Crystal	Symmetry	Case	Theory	Result
TaVMoO8	Cm	under biaxial strain of -4.5% in the (100) plane	r²SCAN	average volume per atom 12.6 A^3/atom
SrCeO3	P3m1	-	PBEsol+U	Debye temperature from elastic constants 334.5 K